Compound; Space group; Method; Remark; top zone-centre optical mode [1/cm]
BeCu3O4; P-43m; HSE03+SOC; without LO-TO splitting; 739
Ru4CuGa5; P4/mmm; PBEsol; without LO-TO splitting; 237
AuLi4; I4/m, tetragonal; SevenNet-l3i5 (machine-learned potential); without LO-TO splitting; 390
HfZr2N; Cmc21; PET-OMat-S (machine-learned potential); without LO-TO splitting; 517
Pd3Pb4; C2/m, monoclinic; SevenNet-0 (machine-learned potential); without LO-TO splitting; 118
ordered LaSi0.25Ge0.75; Cm, monoclinic; SevenNet-l3i5 (machine-learned potential); without LO-TO splitting; 206
CoNi3SiGe; P3m1, trigonal; MACE-MPA-0 (machine-learned potential); without LO-TO splitting; 337
Na2ZnBr2I2; P1; r²SCAN; without LO-TO splitting; 202
Ta3Pd; Cmmm, orthorhombic; PBEsol; without LO-TO splitting; 186
Al4Ir3RhCo2; Amm2, orthorhombic; MACE-MPA-0 (machine-learned potential); without LO-TO splitting; 312
Sc4SnBiTe2; P2/m, monoclinic; MACE-MPA-0 (machine-learned potential); without LO-TO splitting; 198
CaCd2S3; C2/m; PET-OMat-S (machine-learned potential); without LO-TO splitting; 263